Compound	Functional	Remark	Result
Fe58B26Ta16 metallic glass	r²SCAN	a learned potential made the glass	mass density 9.626 g/cm^3; mean coordination number 12.0; bond length averaged over all bonds 2.506 Å; formation energy E_f -0.0377 eV per atom
a-Hf0.64Si0.29La0.07O1.63N0.22	r2SCAN+rVV10	a learned potential made the glass	mass density 7.148 g/cm^3; elastic modulus 117 GPa; average cation coordination number 5.55; bond length averaged over all bonds 2.045 Å; formation energy E_f -3.23 eV per atom
amorphous Ga30As25S31Se14	r2SCAN+rVV10	a learned potential made the glass	mass density 4.106 g/cm^3; elastic modulus 38.8 GPa; mean coordination number 3.16; bond length averaged over all bonds 2.388 Å; formation energy E_f -0.425 eV per atom
amorphous As43Ge12Se45	r²SCAN	a learned potential made the glass	static dielectric constant ε_0 10.6
a-SiO2-Al2O3 (molar ratio 85.7:14.3)	r²SCAN	a learned potential made the glass	static dielectric constant ε_0 4.45
Co75B20W5 metallic glass	r²SCAN	a learned potential made the glass	mass density 9.225 g/cm^3; mean coordination number 12.2; bond length averaged over all bonds 2.421 Å; formation energy E_f 0.0599 eV per atom
a-HfO2-SiO2-Ta2O5-Nb2O5 (molar ratio 37.5:37.5:15:10)	r2SCAN+rVV10	a learned potential made the glass	mass density 5.819 g/cm^3; elastic modulus 89.2 GPa; average cation coordination number 5.26; bond length averaged over all bonds 1.929 Å; formation energy E_f -3.15 eV per atom
a-La2O3-ZrO2 (molar ratio 69.5:30.5)	r2SCAN+rVV10	a learned potential made the glass	mass density 6.157 g/cm^3; elastic modulus 88.5 GPa; average cation coordination number 6.51; bond length averaged over all bonds 2.406 Å; formation energy E_f -3.69 eV per atom
amorphous Ta74Mg19Al7 oxide	r2SCAN with HSE06's shift	a learned potential made the glass	calculated Tauc gap 4.78 eV; real part of the refractive index at 633 nm 2.039
a-SnO2-In2O3-ZnO (33.9 mol% ZnO and 17 mol% In2O3, balance SnO2)	r2SCAN with HSE06's shift	a learned potential made the glass	real part of the refractive index at 633 nm 2.089
a-Hf0.92Si0.08O1.56N0.3	r2SCAN+rVV10	a learned potential made the glass	mass density 9.263 g/cm^3; elastic modulus 159 GPa; average cation coordination number 6.11; bond length averaged over all bonds 2.098 Å; formation energy E_f -3.32 eV per atom
a-Ta2O5-TiO2 (molar ratio 53.8:46.2)	r2SCAN with HSE06's shift	a learned potential made the glass	calculated Tauc gap 4.29 eV; real part of the refractive index at 633 nm 2.205